r²SCAN gives an O atom (bonded to 1 In and 2 Ga at 1.87 to 2.11 Å) (the higher in coupling of 2 such) in amorphous In-Ga oxide (In:Ga = 1:5) (defect-free, quenched sample 1) (remark: such values missed their lab check; a learned potential made the glass) a quadrupole coupling C_Q of ¹⁷O of 5.28 MHz and a field-gradient asymmetry η of 0.13.

RPBE//rev-vdW-DF2 predicts that the elementary step SiH2F* + * → SiHF* + H* on Rh(211) (remark: a bond is so stretched that an adsorbate may be little more than its pieces) has an activation barrier from the adsorbed reactant of 0.01 eV.

r2SCAN+rVV10 gives initially bare TaN(100) in its cubic phase, after Cl-for-N substitution of 2.6 N per nm² at 3 Cl per N (0.77 nm² cell) (remark: r2SCAN+rVV10's magnetism here may be an artefact; the starting surface has a lower form) a work function of 5.59 eV and a change in work function from the unmodified surface of 2.47 eV.

LAK + Boltzmann transport with a constant mean free path gives CMo3Re2 (space group P4_132) (r2SCAN structure) (remark: not checked against measurements) a transverse orbital magnetoresistance Δρ/ρ (averaged over three axes, with field times mean free path at 100 T nm) of 4.0 %, a transverse orbital magnetoresistance Δρ/ρ (averaged over three axes, with field times mean free path at 1000 T nm) of 79 %, a longitudinal orbital magnetoresistance Δρ/ρ (averaged over three axes, with field times mean free path at 100 T nm) of 2.7 % and a longitudinal orbital magnetoresistance Δρ/ρ (averaged over three axes, with field times mean free path at 1000 T nm) of 35 %.

r²SCAN predicts that barium-doped ZrO2 in the polar Pca2_1 phase, Ba on 3.12% of cation sites with compensating V_O on 1.56% of O sites ((001) film at -2% biaxial strain, one quasi-random Zr31BaO63 cell, single domain, axis 1 the long one and 3 along the polarization as counted from fluorite) (remark: not checked against measurements; functionals disagree widely) has a piezoelectric constant e33 of -0.79 C/m².

transition-state theory on optB88-vdW//r2SCAN+rVV10 gives the reaction Hf(NMe2)4 → Hf(NMe2)3* + NMe2* (Hf(NMe2)4 = tetrakis(dimethylamido)hafnium) at a full inhibitor layer of pyridine (bound by pyridine → C5H4N* + ½ H2; 4.6 per nm²), less one molecule per cell, on bare Mo(110) (1.54 nm² cell, gas at 10 Pa) (remark: not checked against measurements; with estimated vibrations) a log10 of the net rate per site in s⁻¹, ignoring competing reactions (150 °C) of -20.8, a log10 of the net rate per site in s⁻¹, ignoring competing reactions (250 °C) of -18.0 and a log10 of the net rate per site in s⁻¹, ignoring competing reactions (350 °C) of -16.4.

r²SCAN predicts that near-interface N vacancy in Si2N2O/Si(001) (0.4 Å into the amorphous Si2N2O from interface 1, total charge +1, reaction: among the atoms of the N vacancy + H2, a step that breaks Si-Si and H-H and forms Si-H, Si-H and Si-H) (remark: one path at one site in one model; a more direct path may be much lower; the H2 is bound to the site; not checked against measurements) has a reverse barrier of 1.89 eV.

RPBE on rescaled r2SCAN geometries predicts that an unsupported 0.69-nm-thick nanosheet with (11-20) faces, made of osmium (Os) (space group P6_3/mmc) (5 atomic layers, 300 K, current along [0001]) (remark: not checked against measurements) has a ballistic conductance per width of 12.3 G₀/nm, a ballistic conductance per cross-sectional area of 1.38 ×10¹⁵ S/m², a ratio to the bulk's ballistic conductance per area of 0.975 and a ratio to the bulk's conductivity (at the same constant relaxation time) of 0.483.

r2SCAN-D4//ωB97X-D3(BJ) gives the ionizing collision of an electron with a free GeH2F2 molecule producing GeHF2 + H⁺ + 2e (remark: not checked against measurements) a thermochemical threshold energy at 0 K of 16.99 eV.

HSE06 ΔSCF on r2SCAN+rVV10 geometries predicts that an N atom (in C6H19N2Si, which has no bond to the surface; bonded to H, 2 C and Si; donating an H bond to O) of reacted SiMe2(NMe2)2 (turned into C6H19N2Si (with H from the slab, with no bond to the surface)) on hydroxylated (001) surface of anatase TiO2 with 4.7 terminal OH groups per nm² (coverage 0.78 per nm²) (remark: not checked against measurements; the real surface's full reconstruction is left out; other products may be lower) has a core-level N 1s binding-energy shift (relative to N bonded to 2 C and Si in gaseous SiMe2(NMe2)2) of 2.75 eV.

HSE06 on r2SCAN+rVV10 geometries gives cobalt-doped HfO2 in the polar Pca2_1 phase, Co on 9.38% of cation sites with compensating V_O on 4.69% of O sites (stress-free, one quasi-random Hf29Co3O61 cell, uniform polarization reversal through the tetragonal structure) (remark: not checked against measurements) a switching barrier of 20.1 meV per formula unit.

RPBE//rev-vdW-DF2 predicts that surface-bound HCOO on the (0001) facet of cobalt (0.85 nm² cell) (remark: not checked against measurements) has a mean formation energy per adsorbate (8.2 per nm², against H2O(g), CH4(g) and H2(g)) of 2.32 eV, a mean formation energy per adsorbate (9.4 per nm², against H2O(g), CH4(g) and H2(g)) of 2.62 eV and a mean formation energy per adsorbate (10.6 per nm², against H2O(g), CH4(g) and H2(g)) of 2.92 eV.

r²SCAN predicts that Sc on In's site in ZnInGaO4 (space group R3m) (ordered model, neutral) has an on-site force constant of Sc (softest direction) of 8.4 eV/Å², an on-site force constant of Sc (intermediate direction) of 15.8 eV/Å² and an on-site force constant of Sc (stiffest direction) of 15.8 eV/Å².

HSE06 on r2SCAN geometries predicts that an O atom (neighbours Ga at 1.78 Å (which has 3 O), Zn at 1.93 Å (4 O), Zn at 1.99 Å (4 O); 2.95 Å from the defect) at an O vacancy (charge +1; the missing O was bonded to 2 Ga and 1 Zn; nearest metals Ga at 1.7 Å, Ga at 1.7 Å, Zn at 2.2 Å, Zn at 2.7 Å and Zn at 3.6 Å) in amorphous gallium-zinc oxide (1:2 Ga:Zn) (remark: a learned potential made the glass; this form is never the stable one in HSE06) has a net s spin on the atom (in its PAW sphere) of 0.003 electrons and a net p spin on the atom (in its PAW sphere) of 0.056 electrons.

r2SCAN with a full core hole predicts that an O atom (of a hydroxyl; neighbours Ga at 2.05 Å (which has 5 O), In at 2.28 Å (5 O), In at 2.34 Å (6 O); H at 0.991 Å; 0.99 Å from the defect) at interstitial H (charge +1; as a hydroxyl; nearest metals Ga at 2.4 Å, Zn at 2.6 Å, In at 2.6 Å, Ga at 2.7 Å and Zn at 2.9 Å) in amorphous phase of In-Ga-Zn-O with 1:3:2 cation stoichiometry (1 eV broadening, energy scale calibrated to ZnO's measured peak) (remark: such values missed their lab check; a learned potential made the glass) has an onset of the O K-edge absorption (where the cross-section reaches 0.25 Mb) of 533.39 eV, a centroid of the O K-edge absorption (over 528 to 548 eV) of 539.36 eV, a peak energy of the O K-edge absorption (1st of 3 peaks) of 536.5 eV, a peak energy of the O K-edge absorption (2nd of 3 peaks) of 538.9 eV and a peak energy of the O K-edge absorption (3rd of 3 peaks) of 541.6 eV.

a mean-field microkinetic model on optB88-vdW//rev-vdW-DF2 (worse than guessing on published processes) gives thermal ALD of Ir on Ir(111) from Ir(C2H4)2Cp, then O2, then H2 (doses: 10 Pa for 2 s then 100 Pa for 10 s then 100 Pa for 10 s, with 5 s purges) (remark: this model missed its lab check; the model has no sink for the precursor's carbon, so any that stays limits growth) a lowest temperature of the ALD window (scanned from 50 to 400 °C) of 200 °C.